Simulation summary

DD-PBE0 on HSE06 geometries predicts that a defect pair of a substitutional C impurity at the O site and the O vacancy in monoclinic zirconia (charge +1, spin 1/2, on the O site with 4 Zr at a mean 2.21 Å and the O site with 3 Zr at a mean 2.09 Å, about C1 symmetry, nucleus: Zr with 6 O at 2.07 to 2.24 Å and 1 C at 2.38 Å, 2.38 Å from the atom with the most spin) (remark: this charge is never the stable one; the isotropic part lacks core polarization) has an axial ⁹¹Zr hyperfine coupling b (A∥ = a + 2b) of -12.6 MHz.